Computed values

compound, symmetry, theory, remark, formation enthalpy [eV/atom]
ordered Hg₂SnS₁.₅Te₁.₅, "P3m1, trigonal", r²SCAN, -, -0.12
ordered Cs₀.₅Na₀.₅BiTi₂O₆, "Amm2, orthorhombic", mBEEF, doubtful: it includes the strain energy of another functional's geometry, -2.60
CrAs2, Pa-3, r²SCAN, -, -0.08
SrGeH6, Fm-3m, rev-vdW-DF2, -, 0.09